First-principles data

DFT-LDA predicts that InAl$_{4}$P$_{3}$As$_{2}$ in R3m (+0.8% biaxial strain in the (0001) plane) has a calculated bandgap of 1.3 eV.
HSE06@PBE gives Sr$_{2}$HfPbO$_{6}$ in Pmm2 a calculated bandgap of 2.3 eV.
HSE06@PBE gives WMoO$_{6}$ in P4cc (at 7.5 GPa) a calculated bandgap of 2.6 eV.
GW (G₀W₀@PBEsol) predicts that VCoSi in F$\bar{4}$3m (-2% biaxial strain in the (001) plane) has a calculated bandgap of 0.7 eV.